## Fe2CoPt2Ni (P4mm)
LDA results
magnetic moment: 1.47 μ_B/atom

## cubic Pb₂CuWO₆ (Fm3̄m)
r2SCAN results
magnetic moment: 0.10 μ_B/atom

## tetragonal PuIn₃ (P4/mmm)
r2SCAN+SOC results
remark: not the ground state
magnetic moment: 0.00 μ_B/atom

## trigonal InNiGaF₆ (P312)
PBEsol+SOC results
magnetic moment: 0.22 μ_B/atom

## trigonal Zn₂NiO₃ (P3̄m1)
HSE06 results
magnetic moment: 0.33 μ_B/atom

## Ni5Cu (P-6m2), +1.5% biaxial strain in the (0001) plane
r2SCAN results
magnetic moment: 0.58 μ_B/atom

## rhombohedral Hf₃Co₄Al (R3̄m), with the lattice vectors of Hf₃Ru₄Al
PBEsol results
magnetic moment: 0.37 μ_B/atom

## monoclinic Rh₃Pt₂Ni (C2/m)
LDA+SOC results
magnetic moment: 0.08 μ_B/atom

## tetragonal IrMn (P4/mmm), (001) biaxial strain, ε∥ = +1.5%, ε⊥ = 0
LDA results
magnetic moment: 0.00 μ_B/atom

## tetragonal potassium oxopentachloromolybdate(V) (I4mm), uniaxially strained by -3% along [100], zero transverse strain
r2SCAN results
magnetic moment: 0.11 μ_B/atom

## cubic nickel (Fm3̄m), under biaxial strain of +1% in the (110) plane
r2SCAN results
magnetic moment: 0.70 μ_B/atom
experiment: unstrained Ni (fcc, Fm-3m): saturation moment per atom 0.604 μB

## tetragonal SrMnNiAs₂ (I4̄m2)
r2SCAN results
magnetic moment: 0.61 μ_B/atom